First-principles data

crystal, functional, remark, "minimum migration barrier over directions, relative to the bulk value [eV]", "migration barrier in the easiest direction minus the bulk's, plus the segregation energy [eV]"
in-plane migration of the substitutional Mo plus Al-site vacancy pair along the Σ3 (111)[1-10] symmetric tilt boundary of IrAl with the CsCl structure, RPBE, not checked against measurements; not relaxed in its magnetic state, -1.52, -2.24